With HSE06-D3(BJ)//r2SCAN+rVV10 with a CCSD(T) cluster correction, we obtain for the etch step (*O)3SiCl + HCl(g) → (*O)2SiCl2 + *OH (HCl breaking the Si-O back bond) on α-cristobalite SiO2(101) with 4.9 single silanols per nm² (1.63 nm² cell) (remark: r2SCAN+rVV10 missed its lab check on barriers) a ΔE‡ relative to the adsorbed reactants of 1.89 eV, a saddle-point energy relative to the separated-reactant asymptote of 1.55 eV and a reverse barrier of 0.53 eV.

With HSE06-D3(BJ)//r2SCAN+rVV10 with a CCSD(T) cluster correction, we obtain for the etch step (*Ge)(*GeH)(*Si)Si(OH) + HF(g) + H2O(g) → (*Ge)(*GeH)(*Si)SiF + H2O(g) + H2O(g) (HF replacing OH, with H2O as the proton's relay) on dimer-reconstructed (100) face of Si0.5Ge0.5 with OH bound to each dimer's silicon atom and H to its germanium partner, alternating sides along the row (1.22 nm² surface cell, reaction at Si breaking its 1.66 Å bond, initial-state bond distances 1.66 Å (O), 2.36 Å (Si), 2.40 Å (Ge) and 2.47 Å (Ge)) (remark: r2SCAN+rVV10 missed its lab check on barriers; one random arrangement of the alloy; the saddle covers only part of the step) a ΔE‡ relative to the adsorbed reactants of 0.67 eV, a saddle-point energy relative to the separated-reactant asymptote of -0.45 eV, an activation energy of the reverse reaction starting from the adsorbed products of 0.64 eV and an overall activation energy (maximum energy rise from any state to any later state, desorption included) of 0.74 eV.

Calculations on the reaction Si-H* + AlMe2(OiPr) → Si-AlMe(OiPr)* + CH4 (ligand exchange on a hydrogen-ended surface) on H-terminated Si(100)-(2×1) with one H per dimer atom (surface supercell of 1.18 nm²) with ωB97M-V//r2SCAN+rVV10 with a CCSD(T) cluster correction (remark: not checked against measurements) yield a forward reaction barrier from the adsorbed state of 1.44 eV, a ΔE_TS with reactants at infinite separation as reference of 0.83 eV, a reverse reaction barrier relative to the adsorbed product state of 1.89 eV and an overall activation energy, largest rise from any state to a later one, with desorption included of 1.44 eV.

Calculations on the etch step (*Ge)3GeBr + HBr(g) → (*Ge)2GeBr2 + *GeH (HBr breaking the Ge-Ge back bond) on slab of Ge(111) whose top-layer atoms are each capped with one Br (in-plane cell area of 1.25 nm²) with HSE06-D3(BJ)//r2SCAN+rVV10 (remark: r2SCAN+rVV10 missed its lab check on barriers) yield a ΔE‡ relative to the adsorbed reactants of 3.37 eV, a saddle-point energy relative to the separated-reactant asymptote of 3.14 eV, a reverse barrier of 1.31 eV and a largest energy rise from any state to a later one on the reaction profile (overall barrier) of 3.37 eV.

With RPBE//r2SCAN+rVV10, we obtain for the reaction O-H* + B2H6 → O-B2H5* + H2 (first ligand exchange) on hydroxyl-terminated α-Al2O3(0001), 15.3 bridging OH per nm² (surface supercell of 1.37 nm²) (remark: r2SCAN+rVV10 missed its lab check on barriers; a lower path may exist; other bonds change too) an E_a (relative to an intermediate) of 1.92 eV, a ΔE_TS with reactants at infinite separation as reference of 2.07 eV, a reverse reaction barrier relative to the adsorbed product state of 0.59 eV and an overall activation energy, largest rise from any state to a later one, with desorption included of 2.07 eV.

With optB88-vdW//r2SCAN+rVV10, we obtain for the reaction N-H* + AlMe2(OiPr) → N-AlMe(OiPr)* + CH4 (AlMe2(OiPr) = isopropoxodimethylaluminium) on amorphous Si3N4 with 4.3 NH2 and 4.3 NH per nm² (1.16 nm² cell) (remark: r2SCAN+rVV10 missed its lab check on barriers; its edge-sharing tetrahedra may be unusually reactive; one patch of a glass that a learned potential made; the slab has a lower form) a transition-state energy relative to the adsorbed state of 1.28 eV and a ΔE‡ relative to the separated reactants of -0.71 eV.